| Crystal | Space group | Method | Remark | Result |
|---|---|---|---|---|
| Li8Ni19O27 | R3m | r2SCAN+U | the magnetic order is undecided | magnetic moment per atom 0.56 Bohr magnetons per atom |
| AgMnTeO6 | C2 | DFT-PBE | - | volume 12.4 Å³/atom |